DFT results

NaFe₂O₃ (sodium iron oxide) [#164] | r2SCAN+rVV10 | D_calc 4.94 g/cc | E_compound − E_competing phases 56 meV per atom | energy of cohesion 4.89 eV atom⁻¹ | N(E_F) 0.34 per eV per atom
Ba4O(IO6)(OH) [Amm2] | G0W0@HSE06 | min. E_g^dir (G0W0, HSE06 start) 3.68 eV | minimum direct gap minus fundamental gap (G0W0 on HSE06) 0.16 eV